Hg2Zn4S5Se (R3m); PET-OMat-S (machine-learned potential) (remark: without LO-TO splitting); ω_max(Γ): 318 cm^-1